Simulation summary

Task: estimate the LDA on r²SCAN+rVV10 geometries result for a free-standing (-111) film of 5 cation layers cut from monoclinic (P21/c) Hf0.5Zr0.5O2 (Hf and Zr in alternate planes, in-plane lattice relaxed, with areas as cut, bare) (remark: not checked against measurements).
Answer: surface energy per unit area (mean of both faces) 1.26 J m-2, ΔE vs. bulk monoclinic (P21/c) 345.2 meV per cation and size of the vacuum-level shift from one face to the other 0.02 eV

Q: What does HSE06-D3(BJ)//r²SCAN+rVV10 give for the reaction Ru(chd)(CO)3 → Ru(chd)(CO)2* + CO (Ru(chd)(CO)3 = tricarbonyl(1,3-cyclohexadiene)ruthenium) on β-Si3N4(0001) with 6.0 OH and 6.0 NH per nm² (1.50 nm² cell) (remark: not checked against measurements; the slab has a lower form)?
A: The reaction energy from the separated reactants to the adsorbed products is 0.68 eV, the overall energy change of reaction from isolated reactants to isolated products is 0.83 eV and the by-product desorption energy is 0.15 eV.

Task: estimate the r²SCAN result for wurtzite GaN containing 16.7 at.% boron relative to total cations ((0001) film at -1% biaxial strain, one quasi-random Ga40B8N48 cell) (remark: the same calculation in r2SCAN+rVV10 missed its lab check).
Answer: ion-clamped dielectric constant perpendicular to c 5.27 and electronic contribution-only relative permittivity ε<sub>∞</sub>,33, 3 ∥ c 5.61

Q: What does r²SCAN give for a Zn atom (bonded to 4 O; 3.51 Å from the defect) at interstitial H (charge -1; as a hydroxyl; nearest metals Ga at 2.3 Å, Zn at 2.5 Å, Zn at 2.5 Å, Zn at 2.5 Å and Ga at 2.6 Å) in non-crystalline In–Ga–Zn oxide with [In]:[Ga]:[Zn] = 4:2:3 (remark: such values missed their lab check; a learned potential made the glass; it may ionize in a larger cell; metals trap two of the electrons, and in HSE06 such forms are almost never as stable as charge +1)?
A: The C_Q(⁶⁷Zn) is -27.5 MHz and the η<sub>Q</sub> is 0.77.

Task: estimate the RPBE//rev-vdW-DF2 result for adsorbed CH<sub>3</sub>CHO on Ni/Si-terminated NiSi(111) (remark: the same calculation in rev-vdW-DF2 missed its lab check on binding energies).
Answer: harmonic ΔG<sub>ads</sub> at 200 °C, 10 Pa 0.15 eV, harmonic ΔG<sub>ads</sub> at 300 °C, 10 Pa 0.43 eV and harmonic ΔG<sub>ads</sub> at 400 °C, 10 Pa 0.71 eV

Task: estimate the r²SCAN+rVV10 result for one He atom in Si<sub>40</sub>O<sub>40</sub>N<sub>18</sub>C<sub>10</sub>H<sub>14</sub> model of amorphous SiOCN with 11 at.% hydrogen (at one cell's bottleneck, in a ring of 7 Si, 2 N and 5 O atoms, centred 1.76 Å from the nearest atom of the undisturbed glass, closest contact He to O 2.18 Å) (remark: not checked against measurements; the glass is a bond-switching model).
Answer: E<sub>a</sub> for permeation (highest transition state on the easiest route through the glass vs. the free gas) 0.62 eV, overall diffusion barrier along the optimal minimum-energy path (MEP) through the glass, referenced to the lowest-energy site 0.66 eV and ZPVE contribution to the permeation energy barrier 0.06 eV

Q: What does DFT-LDA give for polar o-ZrO<sub>2</sub> with 9.38% of the cations replaced by Ca and 4.69% of the O sites left vacant as compensation (stress-free, one quasi-random Zr29Ca3O61 cell, lowest unconstrained path found for polarization reversal in 32 formula units) (remark: not checked against measurements; the polar phase is strongly distorted)?
A: The energy barrier to polarisation reversal, ΔE<sub>b</sub> is 68.3 meV per formula unit.

Q: What does ωB97M-V//ωB97X-D3(BJ) give for gaseous Ir(C5Me5)(CO)2 (name: dicarbonyl(pentamethylcyclopentadienyl)iridium)?
A: The energy change on structural relaxation of the cation after vertical ionization is -0.24 eV.

Task: estimate the transition-state theory on RPBE//r²SCAN+rVV10 result for the etch step (*Si)2(*SiH)SiH + HF(g) → (*Si)2SiHF + *SiH2 (HF breaking the Si-Si dimer bond) on Si(100)-(2×1), with one H on each dimer atom (1.18 nm² cell) (remark: r2SCAN+rVV10 missed its lab check on barriers).
Answer: common logarithm of the reaction frequency per free site in s⁻¹ at 25 °C, gas supplied at 1 Torr -22.0, common logarithm of the reaction frequency per free site in s⁻¹ at 250 °C, gas supplied at 1 Torr -11.1 and common logarithm of the reaction frequency per free site in s⁻¹ at 600 °C, gas supplied at 1 Torr -5.2

Q: What does r²SCAN give for a vacancy of Si in HfSiO4 in I41/amd (charge -4) (remark: such values missed their lab check; the frozen core may make Si's shifts 10 to 20% too large)?
A: The initial-state Si 2p core-level binding energy shift relative to the pristine crystal for an atom 0.0 Å from the defect center is -0.76 eV.

Task: estimate the HSE result for P<sub>Si</sub>–H<sub>i</sub> in α-quartz SiO<sub>2</sub> in P3<sub>2</sub>21, No. 154 (charge -1, spin 1/2, about C1 symmetry, nucleus: O with 2 Si at 1.61 Å, 3.78 Å from the atom with the most spin) (remark: this charge is never the stable one).
Answer: p-orbital spin population in the atom's PAW sphere 0.002 electrons

Q: What does PBEsol ΔSCF on r²SCAN+rVV10 geometries give for a C atom (bonded to 3 H and C; one of 4 alike) of intact adsorbed Si(OEt)4 on hydroxylated monoclinic HfO2(-111), with 2.3 terminal OH and 2.3 bridging OH per nm² (coverage 0.76 per nm²) (remark: not checked against measurements)?
A: The core-level C 1s binding-energy shift (relative to C bonded to 3 H and C in gaseous Si(OEt)4) is -0.75 eV.

Q: What does HSE06 on r²SCAN geometries give for an In atom (bonded to 5 O at 2.06 to 2.28 Å) in non-crystalline In–Ga–Zn oxide with [In]:[Ga]:[Zn] = 2:1:2 (defect-free, quenched sample 4) (remark: such values missed their lab check, which had only other elements; a learned potential made the glass)?
A: The C_Q(¹¹⁵In) is 255 MHz.

Q: What does RPBE on rescaled r²SCAN geometries give for an extra F atom in amorphous Ta2N (in one cell, at the highest saddle of the easiest endless path, with nearby atoms Ta 2.08, Ta 2.10, Ta 2.12, N 2.38, Ta 2.54 Å away, without zero-point energy) (remark: not checked against measurements; for H in metallic glasses such barriers are mostly above the measured ones; a learned potential made the glass)?
A: The per-atom activation energy of the permeation coefficient with F<sub>2</sub> gas as the reference state is -0.55 eV.

Q: What does transition-state theory on HSE06-D3(BJ)//r²SCAN+rVV10 give for the reaction O-H* + HfCl4 → O-HfCl3* + HCl at a full inhibitor layer of butanethiol (bound by BuSH + OH* → C4H9S* + H2O; 4.1 per nm²), less one molecule per cell, on a-MoO<sub>3</sub> surface (4.1 OH nm⁻²) representing the native oxide of molybdenum (1.46 nm² cell, gas at 10 Pa) (remark: not checked against measurements; from a constrained structure, not a true saddle; one patch of a glass that a learned potential made; the products lie above the transition state; the separated products may be too high; with estimated vibrations)?
A: The log10 of the net turnover frequency in s⁻¹ at 150 °C, neglecting competing reactions is 3.3, the log10 of the net turnover frequency in s⁻¹ at 250 °C, neglecting competing reactions is 4.0 and the log10 of the net turnover frequency in s⁻¹ at 350 °C, neglecting competing reactions is 3.9.

Q: What does HSE06 on r²SCAN geometries give for an Ru atom dissolved interstitially in amorphous Si<sub>2</sub>N<sub>2</sub>O (charge +3, Fermi level at mid-gap, mean over cells' lowest sites) (remark: not checked against measurements; a learned potential made the glass; the guest binds to a flaw of the glass in some cells)?
A: The E<sub>sol</sub> (ref. free Ru atom) is 1.94 eV.

Q: What does HSE give for a threefold-coordinated Si with two C and one N neighbours and an unpaired dangling bond, near the nitrided SiO₂/4H-SiC(112̄0) interface (0.6 Å into the 4H-SiC from interface 1, total charge 0, reaction: Si-H → bare Si + H in a nearby bond) (remark: one path at one site in one model; the bonds that change differ from those named; this method missed its lab check)?
A: The activation barrier in the forward direction is 3.25 eV, the activation energy for the reverse reaction, E<sub>a</sub>,r is 0.60 eV and the reaction energy is 2.66 eV.

Task: estimate the r²SCAN+rVV10 result for a Si atom (in Cl3Si; bonded to 3 Cl, and to Ir of the surface) of reacted SiCl4 (split into Cl3Si (on Ir) and Cl (on Ir)) on Ir(111) (clean surface) (coverage 0.98 per nm²) (remark: other products may be lower).
Answer: minimum bond distance r<sub>min</sub>(Si–Cl) 2.06 angstrom, longest Si–Cl bond 2.18 angstrom, adsorbate–surface Si–Ir bond length 2.27 angstrom and height along the surface normal, measured from the adsorbate-free slab's topmost heavy atom 2.3 angstrom

Q: What does r²SCAN on r²SCAN+rVV10 geometries give for a surface In atom (bonded to 3 F and 3 O; 1.8 Å below the surface's top heavy atom) of fluorinated bixbyite In<sub>2</sub>O<sub>3</sub>(111) at a coverage of 10.1 F atoms nm⁻² (remark: one of several forms of this termination)?
A: The In Bader charge (ground state) is 2.05 e and the Bader charge of In with the core hole (hole charge included) is 2.53 e.

Task: estimate the r²SCAN+rVV10 result for zinc and molybdenum co-doped ZrO<sub>2</sub>, monoclinic P21/c polymorph, 3.12% and 3.12% of cation sites respectively (stress-free, one quasi-random Zr30ZnMoO64 cell).
Answer: tr(ε^S)/3 (static, relative) 20.8, smallest principal value of ε<sub>r</sub>^S (static) 16.9, ε<sub>2</sub>^S (static, ε<sub>1</sub>^S ≤ ε<sub>2</sub>^S ≤ ε<sub>3</sub>^S, principal values) 21.9 and largest principal static ε<sub>r</sub> at constant strain 23.6

Task: estimate the r²SCAN+rVV10 result for a surface Ru atom (bonded to H and 9 Ru, and to C of the adsorbate; 1.2 Å below the adsorbate-free surface's top heavy atom) beside intact adsorbed Pt(MeCp)Me3 on Ru(0001)-(2×2) with 0.25 ML of O in hcp sites (coverage 0.99 per nm²) (remark: partly dissociated, with a bond stretched by over 18%).
Answer: d_Ru-H 1.91 angstrom, Ru-Ru bond length (min) 2.57 angstrom, Ru-Ru bond length (max) 2.72 angstrom and ruthenium–carbon bond distance to the adsorbate 2.47 angstrom

Task: estimate the a collision-limit estimate on r²SCAN-D4//PBE0-D3(BJ) result for the gas-phase reaction ZnMe(OEt) → Zn(OEt) + Me (remark: not checked against measurements).
Answer: log10 of an upper bound on the high-pressure rate constant in s⁻¹ at 200 °C -14.9, log10 of an upper bound on the high-pressure rate constant in s⁻¹ at 300 °C -9.2 and log10 of an upper bound on the high-pressure rate constant in s⁻¹ at 400 °C -5.2

Task: estimate the LAK on r²SCAN geometries result for an In atom (bonded to 5 O at 2.05 to 2.23 Å) in amorphous ternary oxide containing indium and gallium in a mole ratio of 3 to 1 (defect-free, quenched sample 2) (remark: such values missed their lab check, which had only other elements; a learned potential made the glass).
Answer: C_Q(¹¹⁵In) 181 MHz

Q: What does harmonic transition-state theory on optB88-vdW//rev-vdW-DF2 give for dissociation of adsorbed SiHBr<sub>3</sub> into SiBr<sub>3</sub>* and H* on Si-terminated t-WSi<sub>2</sub>(112) (tetragonal) (remark: the same calculation in rev-vdW-DF2 missed its lab check on barriers)?
A: The 200 °C forward rate constant, log10(k/s⁻¹) is 8.4, the 300 °C forward rate constant, log10(k/s⁻¹) is 9.1, the 400 °C forward rate constant, log10(k/s⁻¹) is 9.6, the common logarithm of the rate constant of the back reaction in s⁻¹ per site, at 300 °C and unit coverages is -2.8 and the log10 of the reactive sticking probability at 300 °C is -2.6.